Simulation summary

monoclinic Co2Sn5 (C2/c) by DFT (r2SCAN) -> interband imaginary permittivity ε″ at 3 eV 31, interband imaginary permittivity ε″ at 5 eV 7.5
monoclinic Na2Al2SnS6 (C2/m) by DFT (r2SCAN) -> modulus of the aluminum nuclear quadrupole coupling e²Qq/h 0.811 MHz, highest Al NQR frequency 0.242 MHz, Vzz(Sn) -4.03 ×10²¹ V/m², asymmetry parameter of the electric field gradient at Sn 0.18